Crystal	Space group	System	Theory	Remark	Result
Zn7MgSe8	F-43m	Mo_{i} defect, ordered phase of the alloy	r²SCAN with HSE06 band edges	a lower state may be missing	zero-phonon transition energy for hole capture by the q = +1 defect 1.38 eV; Franck-Condon shift dFC for capture of a hole by a center of charge +1 0.29 eV; ⟨ħω⟩ (h⁺ capture, initial q = +1) 24 meV; lower bound on the HR factor for hole capture at charge +1 11.7; classical barrier for nonradiative hole capture in charge state +1 1.05 eV; spectral width of the emission at T = 300 K (h⁺ capture, initial q = +1) 0.30 eV
zinc-blende CdTe	F-43m	Bi on Cd's site	r²SCAN+rVV10 with HSE06 band edges + a polaron self-interaction correction	-	zero-phonon transition energy for hole capture by the q = 0 defect 1.35 eV; Franck-Condon shift dFC for capture of a hole by a center of charge 0 0.54 eV; ⟨ħω⟩ (h⁺ capture, initial q = 0) 9 meV; lower bound on the HR factor for hole capture at charge 0 62.3; classical barrier for nonradiative hole capture in charge state 0 0.30 eV; spectral width of the emission at T = 300 K (h⁺ capture, initial q = 0) 0.40 eV
InAl3P4	P-43m	Pd on Al's site, an ordered alloy	HSE06	-	zero-phonon line (ZPL) for electron capture at q = 0 1.37 eV; E_rel (e⁻ capture at q = 0) 0.23 eV; average phonon energy ⟨ħω⟩ for electron trapping at a defect of charge 0 34 meV; lower limit of the Huang-Rhys parameter for electron capture at q = 0 6.8; classical NMP barrier (e⁻ capture, initial charge state 0) 1.44 eV; luminescence band maximum for radiative capture of an electron by the defect with charge 0 1.14 eV
Mg3CdTe4	P-43m	Pd on Cd's site, an ordered alloy	r²SCAN+rVV10 with HSE06 band edges	-	zero-phonon transition energy for hole capture by the q = -1 defect 1.43 eV; Franck-Condon shift dFC for capture of a hole by a center of charge -1 0.25 eV; ⟨ħω⟩ (h⁺ capture, initial q = -1) 23 meV; lower bound on the HR factor for hole capture at charge -1 11.0; classical barrier for nonradiative hole capture in charge state -1 1.39 eV; spectral width of the emission at T = 300 K (h⁺ capture, initial q = -1) 0.28 eV